DFT results

Within PBE, the (100) surface of PdNi (Pmmn) (6.7 Å film) is found to have a vacuum work function of 4.52 eV.
Within r2SCAN, the (100) surface plane of LaIrSi3 (I4mm, No. 107) (film thickness 8.5 Å) is found to have a vacuum work function of 4.09 eV.